DFT results

crystal	case	method	remark	log10 k (k in s⁻¹) at 400 °C	log10 k (k in s⁻¹) at 600 °C	log10 k (k in s⁻¹) at 800 °C	log10 k (k in s⁻¹) at 1000 °C
Si(001)-(2×1) with all other surface sites capped by H	reaction SiH2CH3* + H* → SiH2* + CH4(g) (elimination from an adsorbed fragment; the group's CH3 leaves with the other site's H) at the two atoms of one dimer (Si-SiH2CH3 and Si-H), 2.36 nm² surface cell	transition-state theory on HSE06-D3(BJ)//r2SCAN+rVV10	not checked against measurements; may be too high, as the path was followed without spin	-7.9	-3.1	-0.1	1.9